{"compound": "tetragonal HfPdAu", "space_group": "I4mm", "method": "r2SCAN", "shear modulus [GPa]": 66.5, "Young's modulus [GPa]": 177, "Poisson ratio": 0.33, "density [g/cm³]": 15.2, "hydrostatic bulk modulus [GPa]": 177, "universal anisotropy index": 1.4}